| Compound | Symmetry | Method | Remark | Result |
|---|---|---|---|---|
| strontium gold germanide (SrAu<sub>2</sub>Ge) | Cmcm, no. 63 | DFT (r2SCAN) | - | unscreened Drude ħω_p 3.56 eV; smallest principal value of unscreened ħω_p 2.67 eV; lowest plasmon frequency 12.41 eV; α<sub>s</sub> (opaque sample) 45 %; light transmittance τ<sub>v</sub> of a 10 nm layer 24 %; width of the hyperbolic region 0.00 eV |
| Cs-Rb-Sc-Bi compound Cs<sub>2</sub>RbScBi<sub>2</sub> | Ibam, no. 72 | r2SCAN+rVV10 | - | nearest-neighbour bond length d(Sc–Bi) 2.96 angstrom; nearest-neighbour bond length d(Rb–Bi) 3.65 angstrom; nearest-neighbour bond length d(Cs–Bi) 3.92 angstrom |
| WSI | F-43m, no. 216 | hybrid DFT (HSE06) | - | calculated band gap 1.9 eV |
| Y2Si3O3N4 | P-421m | r2SCAN+SOC | - | VB spin splitting 0.00 meV; CB spin splitting 0.00 meV |
| Ta2NbGa | P4/mmm | DFT (r2SCAN) | - | density of states at the Fermi energy 0.49 per eV per atom |
| Mg<sub>2</sub>Ag<sub>2</sub>AsO<sub>6</sub> | C2/m, no. 12 | DFT (r2SCAN) | - | stiffness matrix element C<sub>44</sub> 8.5 GPa; stiffness matrix element C<sub>55</sub> 25.7 GPa; stiffness matrix element C<sub>66</sub> 76.4 GPa; stiffness matrix element C<sub>15</sub> -6.9 GPa; stiffness matrix element C<sub>25</sub> -8.6 GPa; stiffness matrix element C<sub>35</sub> -61.4 GPa |
| Mg<sub>4</sub>Te<sub>3</sub>S | Pmn2<sub>1</sub>, no. 31 | r2SCAN+rVV10 | - | VB1–VB2 splitting 0.00 eV |
| Sc-Rh-Ir-Ga compound ScRhIrGa | Pmmm, no. 47 | DFT (r2SCAN) | - | mean Bader effective charge Q<sub>B</sub> of Sc 1.60 e; mean Bader effective charge Q<sub>B</sub> of Rh -0.82 e; mean Bader effective charge Q<sub>B</sub> of Ir -1.24 e; mean Bader effective charge Q<sub>B</sub> of Ga 0.46 e |
| Ca-In-Bi compound CaIn<sub>2</sub>Bi<sub>2</sub> | Cmcm, no. 63 | r2SCAN+rVV10 | - | cell volume per atom 29 Å3/atom |
| CaPuTiO6 | P-31c | r2SCAN shifted to the HSE06 gap | - | calculated E<sub>onset</sub> − E<sub>g</sub> 0.08 eV; E<sub>onset</sub> (direct absorption, α = 10/μm) 3.09 eV; direct optical absorption coefficient α at λ = 589 nm 0.00 per μm; ideal solar cell efficiency for a 0.5 μm thick absorber with direct absorption only 7.7 % |
| thallium terbium yttrium sulfide (Tl<sub>4</sub>Tb<sub>3</sub>YS<sub>8</sub>) | R-3m, no. 166 | r2SCAN+rVV10 | - | cell volume per atom 26 Å3/atom |
| yttrium rhodium arsenide (Y<sub>2</sub>RhAs) | Amm2, no. 38 | DFT (r2SCAN) | - | CIE L* 74; a* (CIELAB colour) -1; b* -1; CIELAB chroma 1 |
| sodium lithium titanium oxide (Na<sub>3</sub>LiTi<sub>2</sub>O<sub>6</sub>) | C2/m, no. 12 | r2SCAN shifted to the HSE06 gap | - | static refractive index n(0) 1.98; optical dielectric constant 3.90; RI at 589 nm 2.03; double refraction at long wavelengths 0.130; birefringence at 589 nm 0.147; Abbe number 26 |
| Sc-Co compound ScCo<sub>5</sub> | F-43m, no. 216 | DFT (r2SCAN) | metallic, and in good metals electrons carry most of the heat | B/G 2.66; compressional wave velocity 5.77 km s⁻¹; transverse wave speed c<sub>T</sub> 2.89 km s⁻¹; mean sound velocity v<sub>m</sub> 3.24 km s⁻¹; Debye temp. 415 K; minimum lattice thermal conductivity 1.2 W/m·K |
| UYbSi<sub>2</sub>O<sub>7</sub> | C2, no. 5 | hybrid DFT (HSE06) | - | calculated band gap 0.3 eV |
| Ti-V-Ni compound Ti<sub>2</sub>VNi<sub>9</sub> | P4/mmm, no. 123 | DFT (r2SCAN) | - | ε′(633 nm) 2.4; imaginary relative permittivity (2nk) at 633 nm 52 |